Simulation summary

At the DFT-LDA level, AlNb2B6 (P6/mmm) shows a heat of formation of -0.5 eV per atom.
At the r2SCAN meta-GGA level, InAlLa$_2$O$_6$ (R-3, #148) shows a heat of formation of -3.2 eV per atom.
At the evGW@r²SCAN level, HfSH$_2$ (Pmn2$_1$, #31) shows a theoretical bandgap energy of 1.0 eV.
At the mBEEF level, Al$_3$InAsSb$_3$ (R3m, #160) shows a heat of formation of -0.3 eV per atom.